Compound, Symmetry, System, Functional, Distance between the film's outermost nuclei other than H [Å], Shortest distance between two atoms other than H [Å]
alpha-Sn, Fd-3m, "(001) face, 14.9 Å film, hydrogen-capped", PBE, 13.14, 2.848
rhombohedral SiGe, R-3m, "(11-20) face, 4.0 Å film, hydrogen-capped", PBE, 1.957, 2.351
zincblende SiSn, -, "(110) face, 12.7 Å film, hydrogen-capped", PBEsol, 10.54, 2.577
Si-III, -, "(001) face, 6.7 Å film, hydrogen-capped", r2SCAN, 4.475, 2.303
bct C, I4/mmm, "(101) surface, 8.6 Å film, hydrogen-capped", LDA, 7.202, 1.497
lonsdaleite Ge, -, "(11-20) face, 8.1 Å film, hydrogen-capped", PBE, 5.975, 2.460
beta-SiC, -, "(110) face, 12.4 Å film, hydrogen-capped", PBE, 10.81, 1.875